{"formula": "ordered FeGe0.5Si0.5", "sg": "#123", "xc": "DFT-PBEsol", "bulk modulus [GPa]": 229}
{"formula": "ordered PbSe0.75Te0.25", "sg": "#65", "xc": "hybrid DFT (HSE06)", "calculated widest gap near the Fermi level [eV]": 0.661, "calculated gap between filled and empty levels [eV]": 0.661}
{"formula": "ordered Sn0.125Si0.375Ge0.5", "sg": "#42", "case": "Bi replacing Sn (BiSn), 1 in every 4 substituted", "xc": "hybrid DFT (HSE06)", "calculated widest gap near the Fermi level [eV]": 0.513, "calculated gap between filled and empty levels [eV]": 0.000}
{"formula": "Mg2Sc2Au3Zn", "sg": "P-4m2", "case": "Ag substituting for Mg, 1 in 8", "xc": "DFT-PBEsol", "substitution energy [eV]": 0.65}
{"formula": "Sr2Zn3As2O2", "sg": "#139", "case": "(100)-oriented surface, 4.1 Å thin film", "xc": "hybrid DFT (HSE06)", "mean distance to the nearest neighbour [Å]": 2.286, "distance between the film's outermost nuclei [Å]": 3.449, "shortest distance between two atoms [Å]": 2.050}
{"formula": "Zr2N", "sg": "#141", "case": "(101)-oriented surface, 8.1 Å thin film", "xc": "DFT-PBEsol", "density of states within about 0.2 eV of the Fermi level [states/eV per atom]": 0.975}
{"formula": "MoSi2O6", "sg": "#15", "xc": "DFT-PBEsol", "density of states within about 0.4 eV of the Fermi level [states/eV per atom]": 0.152}
{"formula": "Cs2AgAuCl5F", "sg": "#42", "xc": "hybrid DFT (HSE06)", "energy of formation [eV per atom]": -1.28}
{"formula": "NiPtBi2", "sg": "P-3m1", "case": "(11-20) surface, 10.7 Å film", "xc": "DFT (r2SCAN)", "mean distance to the nearest neighbour [Å]": 2.660, "distance between the film's outermost nuclei [Å]": 8.599, "shortest distance between two atoms [Å]": 2.587}
{"formula": "Au7CdInGa2", "sg": "#5", "xc": "HSE12", "calculated band gap [eV]": 0.00}
{"formula": "Ta3WO6", "sg": "#146", "case": "Zr replacing Ta (ZrTa) (site 3 of 3), 1 in every 12 substituted", "xc": "DFT-PBEsol", "density of states within about 0.4 eV of the Fermi level [states/eV per atom]": 0.446}
{"formula": "AuZn", "sg": "#198", "case": "(001)-oriented surface, 7.5 Å thin film", "xc": "DFT (r2SCAN)", "remark": "doubtful", "density of states within about 0.2 eV of the Fermi level [states/eV per atom]": 0.265}
{"formula": "L12 TiRh3", "case": "(111)-oriented surface, 13.2 Å thin film", "xc": "HSEsol", "remark": "doubtful: it includes the strain energy of another functional's geometry", "surface energy [J/m²]": 2.56}
{"formula": "ordered RuGe0.5Si0.5", "sg": "#225", "case": "(110)-oriented surface, 8.4 Å thin film", "xc": "DFT (r2SCAN)", "surface energy [J/m²]": 1.48}
{"formula": "Hf2Zr2VS10", "sg": "#156", "case": "Cl replacing S (Cl_S) (site 2 of 10), 1 in every 30 substituted", "xc": "HSE06+D3(BJ)", "remark": "doubtful: the moment doesn't fit the electron count, so bands are partly filled on this k-mesh", "calculated gap between filled and empty levels [eV]": 0.000, "net spin moment of the cell [μB]": 2.5, "largest spin moment on one atom [μB]": 1.482}
{"formula": "ordered In0.5Ga1.5NAs", "sg": "#156", "case": "(11-20)-oriented surface, 9.1 Å thin film", "xc": "HSE03", "remark": "doubtful: it includes the strain energy of another functional's geometry", "surface energy [J/m²]": -0.30}
{"formula": "ordered Hf0.5Ti0.5As0.5P0.5", "sg": "#187", "case": "Na replacing Hf (NaHf), 1 in every 8 substituted", "xc": "PET-MAD-S 1.6 (machine-learned potential)", "substitution energy [eV]": 2.22}
{"formula": "RbCrC2O6", "sg": "#148", "xc": "evGW@r2SCAN", "calculated widest gap near the Fermi level [eV]": 6.772, "calculated gap between filled and empty levels [eV]": 6.772}
{"formula": "K4AgCl5", "sg": "I4", "case": "(100) surface, 14.3 Å film", "xc": "PBEsol+D3", "electron affinity [eV]": 1.81}
{"formula": "MoCo5", "sg": "#189", "case": "(10-10)-oriented surface, 11.3 Å thin film", "xc": "HSEsol", "net moment [μB per atom]": 1.53}
{"formula": "Mg3Pd", "sg": "#185", "case": "neutral Pd vacancy (VPd), 24-atom supercell, Mg-rich conditions", "xc": "hybrid DFT (HSE06)", "remark": "doubtful: it includes the strain energy of another functional's geometry", "defect formation energy [eV]": 0.64}
{"formula": "HfZrMoN3", "sg": "#187", "xc": "BEEF-vdW", "density of states within about 0.4 eV of the Fermi level [states/eV per atom]": 0.555}
{"formula": "CuSnSb", "sg": "F-43m", "case": "Ni substituting for Cu, 1 in 8", "xc": "DFT-PBEsol", "remark": "doubtful", "substitution energy [eV]": -0.58}
{"formula": "MnFe", "sg": "#164", "xc": "DFT (r2SCAN)", "remark": "doubtful: it includes the strain energy of another functional's geometry", "energy of mixing from Fe and Mn in the P6/mmm structure [meV/atom]": 135.0}
{"formula": "Cu2SiS3", "sg": "#36", "case": "(100)-oriented surface, 16.2 Å thin film", "xc": "DFT-PBEsol", "surface energy [J/m²]": 0.26}
{"formula": "Pt2Ag3", "case": "(110)-oriented film, around 9 Å thick, {210} surface in the parent cubic setting, substitutional Au on the outermost Ag sites", "xc": "DFT-PBEsol", "mean distance to the nearest neighbour [Å]": 2.697, "height between the outermost atoms [Å]": 7.707, "distance from a replaced site to the nearest atom of the rest of the film [Å]": 2.703}
{"formula": "Ti6Rh7Al16", "sg": "#225", "case": "Mn replacing Ti (MnTi), 1 in every 6 substituted", "xc": "SOGGA", "density of states within about 0.4 eV of the Fermi level [states/eV per atom]": 0.445}
{"formula": "PdNi5", "sg": "P-6m2", "xc": "DFT-PBEsol", "volume [Å³ per atom]": 11.3}
{"formula": "In5N2AsSb2", "sg": "#8", "case": "(010)-oriented surface, 8.0 Å thin film", "xc": "r2SCAN+SOC", "remark": "doubtful: it includes the strain energy of another functional's geometry", "surface energy [J/m²]": 0.42}
{"formula": "CrNi5", "sg": "#189", "xc": "DFT (LDA)", "density of states within about 0.2 eV of the Fermi level [states/eV per atom]": 1.507, "largest spin moment on one atom [μB]": 0.003}
{"formula": "In7N2PAs4", "sg": "#44", "xc": "SevenNet-0 (machine-learned potential)", "energy of formation [eV per atom]": 0.00}
{"formula": "La2Y3ScTe6", "sg": "#2", "case": "neutral La interstitial (La_i), calculated in a cell of 36 atoms", "xc": "DFT (r2SCAN)", "density of states within about 0.4 eV of the Fermi level [states/eV per atom]": 0.677}